Simulation summary

formula  case  theory  remark  initial-state part of the Sb 3d5/2 shift (relative to Sb bonded to 3 O in gaseous Sb(OEt)3) [eV]
α-cristobalite SiO2(101) with 4.9 single silanols per nm²  Sb atom (in C2H5OSb; bonded to O, and to O of the surface) of the adsorbed product of the step O-Sb(OEt)2* + H → O-Sb(OEt)* + EtOH (earlier: Sb(OEt)3 binds at O-H and loses OEt as EtOH), coverage 0.61 per nm²  r2SCAN ΔSCF on r2SCAN+rVV10 geometries  not checked against measurements; the product may have lower forms; about the mean of a spin-split line  0.29